Calculated properties

Crystal & Space group & Theory & Computed minimum direct band gap [eV] & Crystallographic density D$_x$ [g cm⁻³] & experiment \\
\hline
tungsten(IV) chloride (WCl$_4$) & No. 12 & HSEsol & 1.34 & 4.30 & density 4.624 g/cm³ (298 K) \\